First-principles data

With r2SCANh, we obtain for WMo2O6 [P21/c] a calculated density of 7.98 g/cc and an E_compound − E_competing phases of 12 meV per atom.